DFT results

rev-vdW-DF2 gives NO on Ru(0001) precovered with C6H10 (2,3-dimethylbutadiene) at 1.3 per nm² (1.59 nm² cell, dmbd: 2,3-dimethylbutadiene) a shortest bond from adsorbate N to surface Ru of 2.03 Å and a N-O bond length within the adsorbate of 1.24 Å.